First-principles data

Q: What does SevenNet-0 (machine-learned potential) give for Ag5Cu [P-3m1, #164]?
A: The minimum optical phonon frequency ω_min at the Γ point (imaginary modes negative) is 29.33 cm-1.

Task: estimate the DFT (LDA) result for a neutral Sn self-interstitial in TiTaSn4 [I4/mcm, #140] (supercell of 24 atoms).
Answer: electronic density of states near the Fermi level (within about 0.4 eV) 0.559 states/eV per atom

Q: What does MACE-MPA-0 (machine-learned potential) give for La2Ni2In (100) [P4/mbm, #127] (11.3-Å-thick slab)?
A: The specific surface energy is 0.95 J m-2.

Q: What does SevenNet-0 (machine-learned potential) give for the (0001) surface of Mg6Ir2Ag [P-3m1] (8.5 Å film)?
A: The specific surface energy is 0.94 J m-2.

Task: estimate the DFT-PBEsol result for Mg substituting for In (site 1 of 5) in In5GaPSb5 [Cm] (1 in 15).
Answer: substitutional energy -0.01 eV

Q: What does DFT-HSE06 give for a Pb substitutional on Mg in bridgmanite (MgSiO3) [Pnma, #62] (site fraction 1/8)?
A: The substitutional energy is 7.27 eV.

Task: estimate the GAM result for a Ge substitutional on C (4-fold site) in CaC2-III (site fraction 1/48).
Answer: computed largest spacing between adjacent energy levels near the Fermi level 1.187 eV and computed HOMO-LUMO gap 1.187 eV

Task: estimate the EAM (force field) result for Pt3Au2 [R-3m, #166].
Answer: minimum optical phonon frequency ω_min at the Γ point (imaginary modes negative) 38.53 cm-1